First-principles data

r2SCAN run on nine-layer rhombohedral BaRuO3, biaxial ε∥ = -2%, (0001) plane finished: D(E) averaged from about 0.4 eV below to about 0.4 eV above EF = 0.573 states/eV per atom, E(ε) − E(0) = 9.021 meV per atom, mean biaxial stress (tension positive) = -5.081 GPa
MGGAC run on TaW4MoN6 (No. 187) finished: D(E) averaged from about 0.4 eV below to about 0.4 eV above EF = 0.486 states/eV per atom
HSE06 run on Cr4SbP7 (No. 1) finished: D(E) averaged from about 0.4 eV below to about 0.4 eV above EF = 0.199 states/eV per atom
LDA run on Hf3VTe8 (R-3m) (remark: doubtful) finished: D(E) averaged from about 0.4 eV below to about 0.4 eV above EF = 0.489 states/eV per atom, largest atomic spin magnetic moment = 1.287 μ_B
vdW-DF-cx run on ZnFe2O4 (No. 74) finished: D(E) averaged from about 0.4 eV below to about 0.4 eV above EF = 0.216 states/eV per atom, spin polarization near the Fermi level = 20.76 %, largest atomic spin magnetic moment = 3.693 μ_B [measured: ZnFe2O4 (Fd-3m): ordered moment = 4 μB (for Fe, 4.2 K)]
rev-vdW-DF2 run on RuPdPt6Ge4 (No. 6) finished: D(E) averaged from about 0.4 eV below to about 0.4 eV above EF = 0.322 states/eV per atom
LDA run on Cu2TlBSe4 (No. 40) finished: D(E) averaged from about 0.4 eV below to about 0.4 eV above EF = 0.268 states/eV per atom
r²SCAN+rVV10 run on Ba2Hf13O22 (Cmce), on the lattice of Ba2Ti13O22 finished: D(E) averaged from about 0.4 eV below to about 0.4 eV above EF = 0.212 states/eV per atom